We ran DFT-LDA on Li6PO5I in F-43m and found that its formation energy is -2.38 eV per atom.